(101̄1) Ag6 Ba2 In1 surface [P3̄m1], 8.2 Å slab
functional: DFT-r2SCAN
γ_surf: 0.72 J/m^2

Pt3PdS8 [R-3m]
functional: HLE17
conduction-band effective mass: 0.47 mₑ

(110) L10 FeNi surface [P4/mmm], 5.2 Å slab
functional: PBEsol+SOC
magnetic moment: 1.74 μB per atom

Cu1 P1 Y1, thin (112̄0)-oriented layer, thickness: approx. 8 Å, indexing: ordered cell
functional: DFT-r2SCAN
vacuum work function: 3.94 eV

Al3 Ir1 La1 [I4mm], Gd_La, sublattice concentration 1/5
functional: DFT-PBEsol
cell length a: 4.255 Å
c-axis lattice parameter: 10.83 Å
⟨d⟩ from the doped site to its 16 NNs: 3.338 Å
volume change per atom: -1.015 %

Ag1 Zr3 [Pm3̄n], Pd_Ag, 25% Pd substitution
functional: AM05+SOC
DOS within ~0.4 eV of E_F: 1.185 states/eV per atom

(100) Sb1 Y2 surface [P4/nmm], 4.4 Å slab
functional: DFT-r2SCAN
vacuum work function: 3.27 eV

(100) Ba1 Ca4 Sr8 surface [I4/m], 14.8 Å slab
functional: HSE03
calculated VBM–CBM gap: 0.00 eV

beta-Ta₂N, F_N (site 1 of 2), sublattice concentration 1/9
functional: r²SCAN+SOC
substitution energy: 3.01 eV

C4 Nb1 Si2 Ti1 [P3m1], neutral Oᵢ, supercell of 32 atoms
functional: DFT-HSE06
DOS within ~0.4 eV of E_F: 0.137 states/eV per atom

(101̄0) Au1 Zn5 surface [P6̄2m], 16.5 Å slab
functional: DFT-PBEsol
vacuum work function: 3.86 eV

Ge1 Hf1 Y1 [P4/nmm], Ti_Hf, sublattice concentration 1/8
functional: DFT-PBEsol
DOS within ~0.4 eV of E_F: 0.837 states/eV per atom